Q: What does PBE0-D3(BJ)//ωB97X-D3(BJ) give for the Cr(CO)5⁺ + N2 + 2e⁻ channel in electron ionization of gas-phase Cr(CO)5(N2) (remark: a ground state's spin is unsure)?
A: The Eth (thermochemical, 0 K) is 8.91 eV.

Task: estimate the CCSD(T)//ωB97X-D3(BJ) result for the electron-impact fragmentation of ZrF4(C2H4) gas into the cation ZrF3(C2H4)⁺ and the atomic anion F⁻ (remark: not checked against measurements).
Answer: Eth (thermochemical, 0 K) 9.82 eV